First-principles data

RhAl (CsCl prototype), Σ3 (112)[1$\bar{1}$0] symmetric tilt grain boundary, Ag on Rh site, solute at the Rh site with the most free volume, 1 atom per 0.87 nm²
functional: r2SCAN
remark: not checked against measurements
segregation energy relative to a substitutional site in bulk RhAl (negative = favorable segregation): -0.65 eV